Calculated properties

DFT (PBEsol) run on HfMo₃CN₃ (Amm2, #38) finished: lowest zone-centre optic mode frequency (negative when imaginary) = 47.08 cm^-1
DFT (PBEsol) run on Ca2MgF6 (I4/mmm) finished: orientationally averaged effective hole mass (harmonic average) = 2.733 m₀
DD-r²SCANH run on strontium tin sulfide (SrSnS₂) (R3̄m, #166) finished: computed energy gap = 2.13 eV
EAM (force field) run on CoPt₂Ni₂ intermetallic (I4mm, #107) finished: bulk modulus B_0 = 200 GPa
HSE06 hybrid DFT run on ordered ZnS₀.₂₅Se₀.₇₅ (P3m1, #156) finished: unit-cell edge length a = 3.978 Å, lattice parameter c = 13.05 Å, ρ = 4.925 g/cm3, mean distance to the closest neighbouring atom = 2.421 Å, shortest center-to-vertex distance in the Se coordination polyhedron = 2.451 Å, first-shell Se bond distance (max.) = 2.477 Å
PET-OMat-S (machine-learned potential) run on ordered In₀.₅Al₀.₅P₀.₅As₀.₅ (Pmc2₁, #26) finished: formation energy per atom = -0.37 eV atom⁻¹
r2SCAN meta-GGA run on MoNiGa intermetallic (Imma, #74) finished: unit-cell edge length a = 4.757 Å, lattice parameter b = 4.885 Å, lattice parameter c = 6.685 Å, ρ = 9.593 g/cm3, mean distance to the closest neighbouring atom = 2.512 Å
DSH run on thallium rubidium bismuth sulfide (TlRbBi₂S₄) (C2, #5), lattice fixed to that of CsRbBi₂S₄ finished: computed energy gap = 2.76 eV
HSE06 hybrid DFT run on Cd₂SnHgS₂Te₂ (Cm, #8) (remark: doubtful: the cell and its end members may not have kept one structure) finished: excess enthalpy over a mechanical mixture of Cm CdHgSTe and Cm CdSnSTe = 38.89 meV/atom
r²SCAN+rVV10 run on silver manganese indium telluride (AgMnInTe₃) (P1, #1), biaxially strained by -3% in the (100) plane finished: net magnetization = 0.00 μ_B/atom
WC run on GaAl4PSb4 (R3m), +3% biaxial strain in the (0001) plane (remark: doubtful: the gap is so narrow that the bands may be crossed or inverted) finished: computed lowest direct band-gap energy E_dir = 0.128 eV
r2SCAN meta-GGA run on ZrGe₂O₆ (P3̄1m, #162), +6.75% shear deformation between [112̄0] and [0001] finished: mean distance to the closest neighbouring atom = 1.893 Å, shortest center-to-vertex distance in the Zr coordination polyhedron = 2.052 Å, first-shell Zr bond distance (max.) = 2.171 Å
r2SCAN meta-GGA run on MgTlBiCl6 (P312) finished: unit-cell edge length a = 6.830 Å, lattice parameter c = 6.941 Å, ρ = 3.851 g/cm3, mean distance to the closest neighbouring atom = 2.622 Å, shortest center-to-vertex distance in the Bi coordination polyhedron = 2.724 Å, first-shell Bi bond distance (max.) = 2.724 Å
MACE-MPA-0 (machine-learned potential) run on ScNb₂Mn₃ intermetallic (P4/mmm, #123), at a pressure of 8 GPa finished: lowest zone-centre optic mode frequency (negative when imaginary) = 95.52 cm^-1
r2SCAN meta-GGA run on La2SeS3 (Imm2) finished: ε_∞ (isotropic average) = 5.859, polarization-averaged long-wavelength refractive index = 2.421
r2SCAN meta-GGA run on Zr4CN3 (Cmmm) finished: e-ph coupling constant = 0.577, electron MFP at room temperature = 6.660 nm
MACE-MPA-0 (machine-learned potential) run on Ca₂BiSbO₆ (R3̄, #148), lattice fixed to that of Ba₂BiSbO₆ (remark: without LO-TO splitting) finished: highest Γ-point phonon frequency = 564 cm^-1
HSE06 hybrid DFT run on TiNiCuAl (F-43m) finished: lowest zone-centre optic mode frequency (negative when imaginary) = 131.5 cm^-1
r2SCAN meta-GGA run on TiRu4Pt (F-43m) finished: electronic density of states near the Fermi level (within about 0.2 eV) = 1.562 states/eV per atom
mBJ run on magnesium zinc oxide (Mg₂ZnO₃) (Immm, #71), uniaxial strain ∥ [001]: +1.6% finished: computed energy gap = 4.62 eV
WC run on ordered Sn₀.₂₅Si₀.₂₅Ge₀.₅ (Fmm2, #42), biaxially strained by +4.5% in the (010) plane finished: electronic density of states near the Fermi level (within about 0.2 eV) = 0.098 states/eV per atom
PBE0-1/3 run on ordered Mg₀.₇₅Cd₀.₂₅Se (P4̄m2, #115) finished: cell volume per atom = 26.8 Å³/atom
MACE-MPA-0 (machine-learned potential) run on hafnium cobalt phosphide (HfCoP) (P6̄m2, #187) finished: polycrystalline shear modulus in the Voigt-Reuss-Hill approximation = 86.30 GPa, modulus of elasticity (Hill average) = 221.2 GPa, elastic modulus C11 = 285.0 GPa, elastic modulus C12 = 130.6 GPa, elastic modulus C13 = 113.2 GPa, elastic modulus C33 = 244.6 GPa
HSE12 run on strontium bismuth hafnium oxide (SrBi₂HfO₆) (R3, #146) finished: computed lowest direct band-gap energy E_dir = 4.743 eV